Computed values

## Ru(0001)-(1×1)-H with H in all fcc hollows, C atom (in C10H31N5Ta, which has no bond to the surface; bonded to 3 H and N; one of 10 alike) of reacted Ta(NMe2)5 (turned into C10H31N5Ta (with H from the slab, with no bond to the surface)), coverage 0.99 × 10¹⁴ cm⁻²
r2SCAN on r2SCAN+rVV10 geometries results
remark: other products may be lower
Bader effective charge of carbon in the ground state: 0.32 e
spread of initial-state C 1s binding-energy shifts over like sites (maximum minus minimum): 0.90 eV

## originally adsorbate-free Si(100) with buckled dimer rows in p(2×2) order, with 6.8 Cl nm⁻² added by adsorption, reaction HCl(g) → Cl(surface) + 1/2 H2(g), surface unit cell of 1.18 nm²
rev-vdW-DF2//r2SCAN+rVV10 results
remark: r2SCAN+rVV10 missed its lab check on metals
integral reaction energy at this coverage, averaged from zero coverage: -1.75 eV

## N2/a-Si3N4 (4.3 NH2 nm⁻², 4.3 NH nm⁻²), adsorbed as the whole molecule, 0.86 per square nanometre
HSE06-D3//r2SCAN+rVV10 results
remark: not checked against measurements; one small patch, and a learned potential made the glass; the surface is metastable, as it has a lower form
E_slab+ads − E_slab − E_ads,free: -0.20 eV

## a-SiO2 (4.1 OH/nm²), reaction O-H* + MoOCl4 → O-MoOCl3* + HCl at a full inhibitor layer of trimethoxy(propyl)silane (bound by Si(nPr)(OMe)3 + H* → SiC5H13O2* + CH4O; 2.8 per nm²), less one molecule per cell,, 1.45 nm² surface unit cell
r2SCAN+rVV10 results
remark: one patch of a glass that a learned potential made; the slab has a lower form
interatomic distance between the reacting hydrogen and chlorine atoms at the transition state: 1.60 angstrom
interatomic distance between the reacting molybdenum and oxygen atoms at the transition state: 1.99 angstrom
shortest reacting O–H distance at the TS (of 3): 1.01 angstrom
maximum reacting O-H separation at the transition state among 3: 1.57 angstrom
interatomic distance between the reacting molybdenum and chlorine atoms at the transition state: 2.82 angstrom

## amorphous InGaZnO4 quenched at 3 K/ps, In atom (neighbours O at 2.13, 2.14, 2.15, 2.27 and 2.28 Å; H at 1.90 Å; nearest metal Ga at 3.12 Å; 1.9 Å from the defect) at interstitial H (charge -1; as H on metal; nearest metals In at 1.9 Å, Zn at 1.9 Å, Zn at 2.5 Å, In at 3.2 Å and In at 3.3 Å)
r2SCAN results
remark: not checked against measurements; a learned potential made the glass; usually not the lowest form at this charge; includes a lasting rearrangement of the glass; without the cell's charged background, about 0.2 eV higher per unit of positive charge; with the core hole its sign may differ
ΔE_B(In 1s, initial state) with respect to the pristine-film In average: -0.18 eV
initial-state In 1s core-level binding energy shift relative to the same atom in the defect-free structure: 0.26 eV

## slab model of the orthorhombic Pca21 ZrO2 (001) surface (free-standing, 2 cation layers), bulk P ∥ c, 1×2 cell, 1 × (O²⁻ addition at the +P face, O²⁻ removal at the −P face) per 53 Å² cell, ±P as cut
PBEsol on r2SCAN+rVV10 geometries results
remark: not checked against measurements
ΔE_bulk of the parent phase relative to the m-phase (P21/c): 52.3 meV per cation

## CH2CCHCCH2* → CH2CCHCCH* + H* on Mo(111)
harmonic transition-state theory on RPBE//rev-vdW-DF2 results
log10 k_fwd (s⁻¹) at 200 °C: 8.4
log10 k_fwd (s⁻¹) at 300 °C: 9.1
log10 k_fwd (s⁻¹) at 400 °C: 9.7
log10 of the backward rate constant in site⁻¹ s⁻¹ at 300 °C and unit coverages: 7.1

## amorphous HfO2 with 6.7 OH per nm², CF3COOH adsorbed, 1.19 nm² cell
rev-vdW-DF2//r2SCAN+rVV10 results
remark: not checked against measurements; one patch of a glass that a learned potential made
energy of molecular adsorption, with negative values meaning bound: -1.00 eV

## the reaction SiH3OH* → SiH2OH* + H* on Si-terminated Mo5Si3(110)
harmonic transition-state theory on optB88-vdW//rev-vdW-DF2 results
remark: the same calculation in rev-vdW-DF2 missed its lab check on barriers; only an estimate, as no saddle converged
log10 k_fwd (s⁻¹) at 200 °C: 10.3
log10 k_fwd (s⁻¹) at 300 °C: 10.8
log10 k_fwd (s⁻¹) at 400 °C: 11.1
log10 of the backward rate constant in site⁻¹ s⁻¹ at 300 °C and unit coverages: 4.7
log10 of the reactive uptake coefficient per gas-surface collision at T = 300 °C: 0.0

## gaseous Si(CH2tBu)Cl3, name: trichloro(neopentyl)silane
ωB97M-V without VV10//ωB97X-D3(BJ) results
remark: not checked against measurements
orientationally averaged static electronic polarizability: 18.7 Å^3